At the mBEEF level, Ca2RuGa3 [R-3m] shows a calculated E_gap of 0.00 eV.
At the mBEEF level, cesium hexafluoroiodate(V) [R-3m] (remark: doubtful) shows a CBM effective mass of 2.27 m_e.
According to HSE06 hybrid DFT, Mg3HgS4 [P-43m] (at 3 GPa) has a calculated E_g (direct) of 3.154 eV.
According to PET-MAD-S 1.6 (machine-learned potential), MgZn5S2Se2Te2 [P1] has an average volume per atom of 24.0 A^3/atom.
According to HSE06 hybrid DFT, CdZnS2 [P-4m2] (at 1 GPa) has a calculated E_g (direct) of 2.608 eV.
According to MACE-MPA-0 (machine-learned potential), PtNiCuAl3 [P3m1] has a second-order elastic constant C44 of 34.10 GPa, a Poisson's ratio from the Hill-averaged bulk and shear moduli of 0.400, a speed of sound (longitudinal, polycrystalline) of 4.956 km/s, a transverse acoustic velocity v_T in polycrystalline form of 2.024 km/s and a Debye temperature (elastic) of 288.4 K.
According to HSE06 hybrid DFT, InGa4As2Sb3 [R3m] (-0.75% uniaxial strain along [0001]) has an average volume per atom of 27.5 A^3/atom.
At the PET-MAD-S 1.6 (machine-learned potential) level, cesium hexabromoniobate(V) [R-3m] shows a formation energy from the elements of -1.43 eV atom⁻¹.
At the HSE06 hybrid DFT level, BaSrNb2O6 [Fm-3m] shows an average volume per atom of 13.3 A^3/atom.
At the DFT (PBEsol) level, TaGe [P-6m2] shows an in-plane ρλ product of 11.16 10⁻¹⁶ Ω m² and a ρλ figure of merit for c-axis transport of 12.14 10⁻¹⁶ Ω m².
At the DFT (PBEsol) level, CaCd2Sb2 [P-3m1] (remark: without LO-TO splitting) shows a highest phonon wavenumber at q = 0 (without LO–TO splitting) of 164 cm^-1.
According to SCAN+rVV10, ZrSe2 [Cmc21] has an average volume per atom of 26.2 A^3/atom.